First-principles data

With DFT (PBEsol), we obtain for LaNiSiN [P4/nmm] a ΔH_f of -1.17 eV per atom. With TM, we obtain for YCrF6 [R-3, rhombohedral] (remark: doubtful: it includes the strain energy of another functional's geometry) a ΔH_f of -3.45 eV per atom. With r2SCAN+SOC, we obtain for Sc3Zn2Ga [P-3m1, trigonal] a ΔH_f of -0.53 eV per atom. With rSCAN, we obtain for Heusler TiRu2Sn [Fm-3m] a ΔH_f of -0.65 eV per atom.